According to r2SCAN+rVV10, an iodine-on-antimony substitution in tetragonal ordered AlSb₀.₅As₀.₅ (P4̄m2) (ordered alloy) has a Q_Bader(I), q = +2 of -0.83 e, a Q_Bader(I), q = +1 of -0.82 e and a Q_Bader(I), q = 0 of -0.87 e.